the reaction Ru(cyclo[C(CHCH3)CHCHCHCHCH])* → Ru* + cyclo[C(CHCH3)CHCHCHCHCH]* on Ru(0001) | RPBE//rev-vdW-DF2 (remark: this method puts whole depositions too far uphill) | energy of reaction with all species adsorbed separately -0.41 eV